Simulation summary

formula & symmetry & system & theory & result \\
\hline
Be3Sn2P4Se & F222 & - & r2SCAN meta-GGA & shear modulus 54 GPa; elastic modulus 132 GPa \\
P4S6 & P21/c & (111) surface & r2SCAN+rVV10 & γ$_{surf}$ 0.15 J m-2 \\